We ran r²SCAN+SOC on BaSrCa2Sb2 (space group I4mm) and found that its enthalpy of mixing ΔH_mix from the I4/mmm end members SrCaSb and BaCaSb is 6.194 meV per atom.